DFT results

We ran PBEsol ΔSCF on r2SCAN+rVV10 geometries on an F atom (in ClF; bonded to Cl) of reacted ClF3 (split into ClFO (with O from the slab, with no bond to the surface) and 2 × F (on Si)) on dried amorphous SiO2 surface with strained, exposed Si and a free OH density of 1.4 nm⁻² (adsorption density 0.69 nm⁻²) (remark: not checked against measurements; one small patch, and a learned potential made the glass; the surface is metastable, as it has a lower form; other products may be lower; less sure, as electrons probably drifted into a level that the hole pulls down) and found that its F 1s CLS relative to gas-phase ClF3 (F bonded to Cl, averaged over 3 atoms) is -0.59 eV.